DFT results

According to r²SCAN, orthorhombic Mg8Pt2Zn (Immm, #71) has an imaginary part of the interband dielectric function at 0.5 eV of 119, an imaginary part of the interband dielectric function at 0.75 eV of 74, an imaginary part of the interband dielectric function at 1 eV of 38, an imaginary part of the interband dielectric function at 1.25 eV of 26, an imaginary part of the interband dielectric function at 1.5 eV of 19 and an imaginary part of the interband dielectric function at 2 eV of 17.
According to r²SCAN, monoclinic Ca3Mg7Cu4 (C2/m, #12) has an imaginary part of the interband dielectric function at 0.5 eV of 138, an imaginary part of the interband dielectric function at 0.75 eV of 74, an imaginary part of the interband dielectric function at 1 eV of 39, an imaginary part of the interband dielectric function at 1.25 eV of 21, an imaginary part of the interband dielectric function at 1.5 eV of 14 and an imaginary part of the interband dielectric function at 2 eV of 6.7.
According to r²SCAN, Mn2NiAl (I-4m2) has an imaginary part of the interband dielectric function at 0.5 eV of 36, an imaginary part of the interband dielectric function at 0.75 eV of 30, an imaginary part of the interband dielectric function at 1 eV of 33, an imaginary part of the interband dielectric function at 1.25 eV of 29, an imaginary part of the interband dielectric function at 1.5 eV of 25 and an imaginary part of the interband dielectric function at 2 eV of 22.
At the r²SCAN level, monoclinic Ba3Rh2Zn4 (C2/m, #12) shows an imaginary part of the interband dielectric function at 0.5 eV of 54, an imaginary part of the interband dielectric function at 0.75 eV of 32, an imaginary part of the interband dielectric function at 1 eV of 21, an imaginary part of the interband dielectric function at 1.25 eV of 18, an imaginary part of the interband dielectric function at 1.5 eV of 19 and an imaginary part of the interband dielectric function at 2 eV of 17.
According to r²SCAN, alpha-scandium has an imaginary part of the interband dielectric function at 0.5 eV of 21, an imaginary part of the interband dielectric function at 0.75 eV of 27, an imaginary part of the interband dielectric function at 1 eV of 26, an imaginary part of the interband dielectric function at 1.25 eV of 23, an imaginary part of the interband dielectric function at 1.5 eV of 20 and an imaginary part of the interband dielectric function at 2 eV of 20.
According to r²SCAN, Hf2TiZn3 (P4/mmm) has an imaginary part of the interband dielectric function at 0.5 eV of 45, an imaginary part of the interband dielectric function at 0.75 eV of 36, an imaginary part of the interband dielectric function at 1 eV of 30, an imaginary part of the interband dielectric function at 1.25 eV of 25, an imaginary part of the interband dielectric function at 1.5 eV of 33 and an imaginary part of the interband dielectric function at 2 eV of 25.
According to r²SCAN, rhombohedral Sc4Cu2AuAl (R-3m, #166) has an imaginary part of the interband dielectric function at 0.5 eV of 63, an imaginary part of the interband dielectric function at 0.75 eV of 33, an imaginary part of the interband dielectric function at 1 eV of 21, an imaginary part of the interband dielectric function at 1.25 eV of 16, an imaginary part of the interband dielectric function at 1.5 eV of 13 and an imaginary part of the interband dielectric function at 2 eV of 13.
At the r²SCAN level, tetragonal LaNiIrGe2 (P4/nmm, #129) shows an imaginary part of the interband dielectric function at 0.5 eV of 45, an imaginary part of the interband dielectric function at 0.75 eV of 44, an imaginary part of the interband dielectric function at 1 eV of 26, an imaginary part of the interband dielectric function at 1.25 eV of 19, an imaginary part of the interband dielectric function at 1.5 eV of 16 and an imaginary part of the interband dielectric function at 2 eV of 18.
According to r²SCAN, orthorhombic Ba2Pt5Au5 (Pmmm, #47) has an imaginary part of the interband dielectric function at 3 eV of 12 and an imaginary part of the interband dielectric function at 5 eV of 5.5.
According to r²SCAN, orthorhombic CaPtGa (Pnma, #62) has an imaginary part of the interband dielectric function at 0.5 eV of 71, an imaginary part of the interband dielectric function at 0.75 eV of 40, an imaginary part of the interband dielectric function at 1 eV of 29, an imaginary part of the interband dielectric function at 1.25 eV of 20, an imaginary part of the interband dielectric function at 1.5 eV of 14 and an imaginary part of the interband dielectric function at 2 eV of 14.
At the r²SCAN level, La2GaSn (Amm2) shows an imaginary part of the interband dielectric function at 0.5 eV of 13, an imaginary part of the interband dielectric function at 0.75 eV of 12, an imaginary part of the interband dielectric function at 1 eV of 19, an imaginary part of the interband dielectric function at 1.25 eV of 19, an imaginary part of the interband dielectric function at 1.5 eV of 16 and an imaginary part of the interband dielectric function at 2 eV of 18.
At the r²SCAN level, rhombohedral Th2Zn17 (R-3m, #166) shows an imaginary part of the interband dielectric function at 0.5 eV of 60, an imaginary part of the interband dielectric function at 0.75 eV of 51, an imaginary part of the interband dielectric function at 1 eV of 47, an imaginary part of the interband dielectric function at 1.25 eV of 46, an imaginary part of the interband dielectric function at 1.5 eV of 49 and an imaginary part of the interband dielectric function at 2 eV of 38.